First-principles data

r2SCAN run on PtCuAl (space group Fdd2) finished: DOS(EF) = 0.20 per eV per atom
r2SCAN run on Pt2CuSn4 (space group R-3m) finished: DOS(EF) = 0.34 per eV per atom
r2SCAN run on Ca2Au (space group C2/m) finished: DOS(EF) = 0.73 per eV per atom
r2SCAN run on hcp platinum (space group P63/mmc) finished: DOS(EF) = 1.56 per eV per atom
r2SCAN run on IrGaB (space group Cmcm) finished: DOS(EF) = 0.28 per eV per atom
r2SCAN run on Sr2Ag2Zn3 (space group C2/m) finished: DOS(EF) = 0.53 per eV per atom
r2SCAN run on Ba2AgBiO6 (space group Fm-3m) finished: DOS(EF) = 0.25 per eV per atom
r2SCAN run on Sc4ZrAl2 (space group R-3m) finished: DOS(EF) = 0.89 per eV per atom
r²SCAN+rVV10 run on AgBi2TeS3 (space group R-3m) finished: DOS(EF) = 0.36 per eV per atom
r2SCAN run on MgZrTi2 (space group P4mm) finished: DOS(EF) = 0.74 per eV per atom
r2SCAN run on BaSr4Ga2 (space group Cmmm) finished: DOS(EF) = 0.71 per eV per atom
r2SCAN run on Zr2Cu (space group I4/mmm) finished: DOS(EF) = 0.53 per eV per atom